tetragonal Ca2Pt4Si3Zn (space group P-4m2, #115) was studied in DFT-r2SCAN, where its lightness (L*) equals 80, its CIELAB a* equals 1, its CIELAB b* equals 8 and its chroma in the CIE L*a*b* colour space equals 8.

rhombohedral Cu9La2Y (space group R-3m, #166) was studied in DFT-r2SCAN, where its lightness (L*) equals 83, its CIELAB a* equals 0.00, its CIELAB b* equals 6 and its chroma in the CIE L*a*b* colour space equals 6.

Within DFT-r2SCAN, hexagonal Co4SiY (space group P-6m2, #187) is found to have a lightness (L*) of 83, a CIELAB a* of 1, a CIELAB b* of 7 and a chroma in the CIE L*a*b* colour space of 7.

B2 MnRh was studied in DFT-r2SCAN, where its lightness (L*) equals 81, its CIELAB a* equals 1, its CIELAB b* equals 3 and its chroma in the CIE L*a*b* colour space equals 3.

Within DFT-r2SCAN, Ba2Au3Al4Ge (space group P-4m2) is found to have a lightness (L*) of 80, a CIELAB a* of -2, a CIELAB b* of 6 and a chroma in the CIE L*a*b* colour space of 6.

Within DFT-r2SCAN, orthorhombic CoSi3V12 (space group Pmmm, #47) is found to have a lightness (L*) of 83, a CIELAB a* of 1, a CIELAB b* of 3 and a chroma in the CIE L*a*b* colour space of 3.

cubic manganese metal (Mn) (space group I-43m, #217) was studied in DFT-r2SCAN, where its lightness (L*) equals 76, its CIELAB a* equals 1, its CIELAB b* equals 4 and its chroma in the CIE L*a*b* colour space equals 4.

Within DFT-r2SCAN, cubic NNb4Ni2 (space group Fd-3m, #227) is found to have a lightness (L*) of 78, a CIELAB a* of 1, a CIELAB b* of 2 and a chroma in the CIE L*a*b* colour space of 2.

Within DFT-r2SCAN, cubic Al7Au (space group Fm-3m, #225) is found to have a lightness (L*) of 92, a CIELAB a* of 1, a CIELAB b* of -1 and a chroma in the CIE L*a*b* colour space of 1.

orthorhombic Ga2SbTa5 (space group Fmmm, #69) was studied in DFT-r2SCAN, where its lightness (L*) equals 77, its CIELAB a* equals 1, its CIELAB b* equals 3 and its chroma in the CIE L*a*b* colour space equals 3.

Within DFT-r2SCAN, ScMnCu4In2 (space group P4/mmm) is found to have a lightness (L*) of 75, a CIELAB a* of 4, a CIELAB b* of 9 and a chroma in the CIE L*a*b* colour space of 10.

V2W5Mo (space group Pbam) was studied in DFT-r2SCAN, where its lightness (L*) equals 79, its CIELAB a* equals 2, its CIELAB b* equals 1 and its chroma in the CIE L*a*b* colour space equals 3.

Within DFT-r2SCAN, ScMgPd2 (space group Fm-3m) is found to have a lightness (L*) of 74, a CIELAB a* of 2, a CIELAB b* of 9 and a chroma in the CIE L*a*b* colour space of 9.

Within DFT-r2SCAN, Ba2IrAuC (space group P4/mmm) is found to have a lightness (L*) of 72, a CIELAB a* of -3, a CIELAB b* of 13 and a chroma in the CIE L*a*b* colour space of 14.

Within DFT-r2SCAN, monoclinic Au2Ni3Zn4 (space group C2/m, #12) is found to have a lightness (L*) of 78, a CIELAB a* of 3, a CIELAB b* of 6 and a chroma in the CIE L*a*b* colour space of 7.

hexagonal GeRhZn2 (space group P63/mmc, #194) was studied in DFT-r2SCAN, where its lightness (L*) equals 76, its CIELAB a* equals -3, its CIELAB b* equals -3 and its chroma in the CIE L*a*b* colour space equals 4.